Computed values

| Formula | Symmetry | System | Functional | Remark | Result | measured |
|---|---|---|---|---|---|---|
| Ge2SiSe6 | C2/c | (10-1) surface | band alignment in G0W0 (on r2SCAN's bands) | about 0.4 eV more on a face of like energy | G0W0 electron injection barrier from rutile TiO2 at the most stable face 0.22 eV | - |
| TlAuO2 | R-3m | - | r2SCAN+rVV10 | - | B0 116 GPa | - |
| Zn3TeS2 | Cc | - | a calculation of effective masses (r2SCAN on HSE06's structure, without spin-orbit coupling) | - | m*_DOS,e 0.16 m₀; DOS effective mass md* for holes 1.04 m₀; ⟨mh*⟩ 0.66 m₀; closest approach in energy of the next band to the lowest conduction band in the vicinity of the CBM 0.84 eV; lightest principal electron mass 0.16 m₀; m*e along the heaviest axis 0.17 m₀ | - |
| titanium tantalum carbide TiTa2C3 | Immm | - | r²SCAN | - | enthalpy of formation -0.84 eV per atom | - |
| alumotantite (aluminum orthotantalate) | - | - | HSE06 | - | computed Eg 5.02 eV | - |
| ZrTiPd | P4/nmm | (001) surface | r2SCAN+rVV10 | - | electron work function 4.31 eV | - |
| molybdenum germanide Mo3Ge | P42/nbc | - | r²SCAN | - | B0 242 GPa | - |
| BaAgInSn2 | I4mm | (112) surface | r²SCAN | on the In side of (112), C next to In, H to In and Sn | r2SCAN CH4* dissociation barrier 2.28 eV; r²SCAN barrier height Eb for dissociative chemisorption of gaseous CH4 2.122 eV; r2SCAN transition-state energy for CH4 dissociation 2.12 eV | - |
| AgSb2S3Cl(10-1) surface | P21/m | - | r²SCAN | - | specific surface energy 0.26 J m⁻² | - |
| Hf2Zr3N4 | C2/m | - | r²SCAN | - | modulus of rigidity 120 GPa; tensile modulus 306 GPa | - |
| ScZnGa2 | P4/mmm | (110) surface | LDA | - | specific surface energy 1.67 J m⁻² | - |
| LiNbO3-type ZnSnO3 | R3c | start: r²SCAN | GW (G0W0 from r2SCAN) | - | computed Eg 3.64 eV | band gap 3.4 eV |
| cuprous phosphate (Cu3PO4) | P-3m1 | - | r2SCANh | - | average volume per atom 11.4 Å³/atom | - |
| cadmium zinc selenide Cd2ZnSe3 | Cmc21 | - | r²SCAN | - | hydrogenic donor binding energy 16.2 meV; effective Bohr radius of a hydrogenic donor 45.2 Å; static relative permittivity εr screening a point charge 9.8 | - |
| BiInS2 | R-3m | - | HSE06 | - | average volume per atom 26.5 Å³/atom | - |
| BiSb3Te6(0001) surface | R3m | - | r2SCAN+rVV10 | - | χ (semilocal DFT) 4.41 eV; IE (semilocal DFT) 4.80 eV | - |
| Al2CS | I-42d | - | r²SCAN | - | average volume per atom 15.2 Å³/atom | - |
| copper beryllium tin telluride Cu2BeSnTe4 | Pmn21 | - | r2SCAN+rVV10 | - | enthalpy of formation -0.21 eV per atom | - |
| Zr6CoSn2 | P-62m | - | r²SCAN | - | B0 116 GPa | - |
| magnesium zinc selenide MgZnSe2 | P-4m2 | Ag incorporated on the Mg sublattice | the study of a defect (r2SCAN+rVV10, against HSE06's band edges, with one trapped carrier's self-interaction removed) | - | mid-gap defect formation energy in the most favourable chemical-potential limit 0.40 eV | - |
| Mg2Ge3O8 | C2/m | - | r2SCAN+U, scaled to measurement | - | Mn²⁺ emission energy (r2SCAN+U) 1.77 eV | - |
| tantalum cobalt carbide Ta4CoC2 | Cmcm | - | r²SCAN | - | enthalpy of formation -0.55 eV per atom | - |
| Fe6AlGe | P4/mmm | - | r²SCAN | - | enthalpy of formation -0.13 eV per atom | - |
| beta-LaSc3(BO3)4 | R32 | (10-11) surface | band alignment (HSE06, as a correction to r2SCAN) | - | HSE06 CBO vs. GaN 1.88 eV; HSE06 valence band offset (hole barrier) from GaN 1.31 eV; lower of the electron and hole barriers from GaN (HSE06, most stable facet) 1.31 eV | - |
| titanium vanadium tungsten oxide Ti7V16WO32 | I-42m | - | r2SCAN+U | - | average volume per atom 11.1 Å³/atom | - |
| rock salt lutetium monobismuthide(100) surface | Fm-3m | - | r²SCAN | - | electron work function 3.98 eV | - |
| sodium barium niobium oxide NaBaNb2O6 | P4/mmm | - | r²SCAN | - | calculated density 5.61 g/cc; energy above the convex hull of competing phases 0 meV per atom; energy of cohesion 6.23 eV per atom; total DOS at the Fermi energy 0.18 per eV per atom | - |
| Sn4Se3S(110) surface | Pmn21 | - | r²SCAN | - | specific surface energy 0.13 J m⁻² | - |
| olivine-type cadmium orthogermanate | - | - | a fit to the RPA's screening (on r2SCAN's bands) | - | inverse screening radius 1.38 Å⁻¹ | - |
| Ho2Nb3Si4 | P21/c | (100) surface | r²SCAN | - | electron work function 4.36 eV | - |
| beta-gallium sesquioxide | - | Ni incorporated on the Ga sublattice | the study of a defect in HSE06 (with r2SCAN's lattice and size correction) | - | donor level below the CBM (HSE06) 3.18 eV; HSE06 defect acceptor level above the VBM 1.72 eV; HSE06 depth of the defect's deepest level from the nearer band edge 1.72 eV | - |
| Ba-In-Pb compound BaInPb | P63/mmc | - | r2SCAN+rVV10 | - | B0 34 GPa | - |